At the AM05 level, MoIrCu4 [F-43m] shows a ΔE<sub>f</sub> of 0.11 eV atom⁻¹. At the MACE-MPA-0 (machine-learned potential) level, CsRbLaRuO<sub>6</sub> [No. 216] (remark: without LO-TO splitting) shows a highest Γ-point phonon frequency of 689 1/cm. At the HSE level, AgSc<sub>2</sub>AsSe<sub>2</sub> [No. 119] shows a ΔE<sub>f</sub> of -1.15 eV atom⁻¹. According to r²SCAN, VSi [P213] has an average volume per atom of 13.1 Å3/atom. At the SevenNet-l3i5 (machine-learned potential) level, HgGaSbS [No. 160] shows a bulk modulus B<sub>0</sub> of 35 GPa. According to GGA-PBEsol, LaZnPS [R-3m] has a bulk modulus B<sub>0</sub> of 67 GPa. According to HSE12s, WSb<sub>4</sub> [No. 15] has a density of states N(E) averaged over approximately E<sub>F</sub> ± 0.2 eV of 0.157 states/eV per atom. According to MACE-MPA-0+D3(BJ) (machine-learned potential), NaCd<sub>2</sub>AlTe<sub>4</sub> [No. 121] (remark: doubtful: it relaxed to a cell whose proportions differ from the given one's by over 8%; without LO-TO splitting) has a highest Γ-point phonon frequency of 311 1/cm. At the PET-OMat-S (machine-learned potential) level, Co<sub>5</sub>Cu<sub>4</sub>Ge<sub>2</sub>Sb [No. 156] (remark: without LO-TO splitting) shows a highest Γ-point phonon frequency of 252 1/cm. According to rVV10, ReW3S7Te [P3m1] has an average volume per atom of 19.5 Å3/atom. At the r²SCAN level, Sr<sub>2</sub>GaP<sub>2</sub>O<sub>8</sub>F<sub>2</sub> [No. 14] (ε<sub>biax</sub> = -0.75% in the (001) plane) shows a lattice constant a of 8.088 Å, a b lattice parameter of 7.241 Å, a cell length c of 13.56 Å, a density of 4.124 g/cm³, a mean NN distance of 1.725 Å and a distance from gallium to the closest atom in its first coordination shell of 1.877 Å. At the GGA-PBEsol level, V<sub>5</sub>NiSi<sub>2</sub> [No. 115] shows a density of states N(E) averaged over approximately E<sub>F</sub> ± 0.2 eV of 1.083 states/eV per atom, an isotropic shear modulus μ (Hill approximation) of 86.82 GPa, an E<sub>Hill</sub> of 229.0 GPa, a c<sub>11</sub> of 296.1 GPa, a c<sub>12</sub> of 196.5 GPa and a c<sub>13</sub> of 124.0 GPa. According to PBEsol+SOC, Cu3Au-type SnNi<sub>3</sub> has a density of states N(E) averaged over approximately E<sub>F</sub> ± 0.2 eV of 0.695 states/eV per atom. At the RPA@r2SCAN level, CaAuAs [No. 129] shows a ΔE<sub>f</sub> of -0.74 eV atom⁻¹. At the r2SCAN+rVV10 level, Ge<sub>5</sub>Si<sub>8</sub>C [No. 160] shows a density of states N(E) averaged over approximately E<sub>F</sub> ± 0.4 eV of 0.052 states/eV per atom. According to PET-OMat-S (machine-learned potential), Cu<sub>2</sub>Ni<sub>3</sub>Sn<sub>2</sub> [No. 12] (ε<sub>biax</sub> = -0.75% in the (001) plane) has an average volume per atom of 15.9 Å3/atom. According to r2SCAN+rVV10, TiSnS2Se2 [C2/m] (-0.8% biaxial strain in the (100) plane) has an average volume per atom of 22.7 Å3/atom. According to r²SCAN, Sc4P3Bi [Pm-3m] has a bulk modulus B<sub>0</sub> of 89 GPa. According to GGA-PBEsol, GaTaO<sub>4</sub> [No. 30] has a relative energy E<sub>rel</sub> (reference: P2/c ordering) of 25.36 meV atom⁻¹. At the GGA-PBEsol level, SrIr2Si2 [I4/mmm] (+1.5% uniaxial strain along [100]) shows a density of states N(E) averaged over approximately E<sub>F</sub> ± 0.2 eV of 0.275 states/eV per atom, a strain energy of 2.824 meV atom⁻¹ and a longitudinal stress in uniaxial tension (+) or compression (−) of 3.489 GPa. According to BLYP, FePtP<sub>6</sub> [No. 12] has a density of states N(E) averaged over approximately E<sub>F</sub> ± 0.4 eV of 0.093 states/eV per atom. At the r²SCAN level, ordered In<sub>0.5</sub>Ga<sub>0.5</sub>As<sub>0.25</sub>Sb<sub>0.75</sub> [No. 166] (at the lattice parameters of In<sub>2</sub>Ga<sub>2</sub>PSb<sub>3</sub>) shows a bulk modulus B<sub>0</sub> of 69 GPa. According to r²SCAN, Ba<sub>2</sub>InGaO<sub>5</sub> [No. 8] (ε<sub>biax</sub> = -0.5% in the (001) plane) has a lattice constant a of 11.31 Å, a b lattice parameter of 4.208 Å, a cell length c of 6.325 Å, a density of 6.177 g/cm³, a mean NN distance of 2.099 Å and a distance from gallium to the closest atom in its first coordination shell of 1.832 Å. According to rSCAN, Zn<sub>9</sub>Te<sub>2</sub>SeC<sub>9</sub> [No. 189] has a calculated energy gap of 0.00 eV.